[DFT-r2SCAN] Pd4GeAs in Pnma, No. 62: energy of the cheapest swap of two unlike atoms = 0.18 eV